Simulation summary

| formula | space group | method | result |
|---|---|---|---|
| Pd4Mg2La3 | C2/m | r2SCAN meta-GGA | electrons per atom (filled shells, La 5d) 2.2; band centre from the Fermi level (filled shells, La 5d) -2.24 eV; electrons per atom (filled shells, La 4f) 0.2; band centre from the Fermi level (filled shells, La 4f) -2.19 eV; electrons per atom (filled shells, Pd 4d) 9.4; band centre from the Fermi level (filled shells, Pd 4d) -3.31 eV |
| Ba6BiSb2Br3 | C2/m | r2SCAN+rVV10 | electrons per atom (filled shells, Ba 5p) 6.0; band centre from the valence band top (filled shells, Ba 5p) -13.46 eV; electrons per atom (filled shells, Bi 6s) 1.8; band centre from the valence band top (filled shells, Bi 6s) -9.03 eV; electrons per atom (filled shells, Bi 6p) 5.0; band centre from the valence band top (filled shells, Bi 6p) -0.50 eV |
| Pu2BiTl3S6 | C2/m | r2SCAN+rVV10 | electrons per atom (filled shells, Pu 6d) 2.0; electrons per atom (filled shells, Pu 5f) 5.3; band centre from the valence band top (filled shells, Pu 5f) -0.58 eV; electrons per atom (filled shells, S 3p) 4.6; band centre from the valence band top (filled shells, S 3p) -2.88 eV |
| Ga(NO2)(NO3)4 | C2 | r2SCAN+rVV10 | electrons per atom (filled shells, O 2p) 4.3; band centre from the valence band top (filled shells, O 2p) -3.63 eV |
| TGG (Ga5Tb3O12) | - | r2SCAN meta-GGA | electrons per atom (filled shells, Tb 5d) 1.1; band centre from the valence band top (filled shells, Tb 5d) -2.34 eV; electrons per atom (filled shells, Ga 4s) 0.5; band centre from the valence band top (filled shells, Ga 4s) -5.14 eV; electrons per atom (filled shells, Ga 4p) 0.8; band centre from the valence band top (filled shells, Ga 4p) -2.97 eV |
| Rh3RuLa2As4 | P-4m2 | r2SCAN meta-GGA | electrons per atom (filled shells, Rh 4d) 8.3; band centre from the Fermi level (filled shells, Rh 4d) -3.04 eV; electrons per atom (filled shells, As 4s) 1.5; band centre from the Fermi level (filled shells, As 4s) -11.97 eV; electrons per atom (filled shells, As 4p) 3.4; band centre from the Fermi level (filled shells, As 4p) -4.34 eV |
| Cs2Ce4Cu4S9 | C2/m | r2SCAN meta-GGA | electrons per atom (filled shells, Cs 5p) 6.0; band centre from the Fermi level (filled shells, Cs 5p) -9.31 eV; electrons per atom (filled shells, Ce 5d) 1.8; electrons per atom (filled shells, Ce 4f) 1.2; band centre from the Fermi level (filled shells, Ce 4f) -0.51 eV; electrons per atom (filled shells, Cu 3d) 9.7 |
| La2YAs3 | I4/mmm | r2SCAN+rVV10 | electrons per atom (filled shells, La 5d) 2.0; electrons per atom (filled shells, La 4f) 0.2; band centre from the Fermi level (filled shells, La 4f) -1.29 eV; electrons per atom (filled shells, Y 4d) 1.8; electrons per atom (filled shells, As 4s) 1.6; band centre from the Fermi level (filled shells, As 4s) -9.75 eV |